Simulation summary

## olivine MgNiSiO4, temperature: 300 K
r²SCAN+U results
κ_L along a: 7.8 W/m·K
lattice contribution to the b-axis thermal conductivity: 11 W/m·K
c-axis lattice thermal conductivity: 12 W/m·K

## Cu6MnTaSe8 (F-43m), at 300 K
r²SCAN results
κ_lat: 5.5 W/m·K
κ_L (isotopically pure): 5.6 W/m·K
lattice thermal conductivity at a crystallite size of 100 nm: 2.3 W/m·K
lattice component of thermal diffusivity: 3.1 mm²/s
C_V: 1.75 MJ/(m³ K)
specific-heat-weighted anharmonic phonon linewidth in percent of frequency: 2.8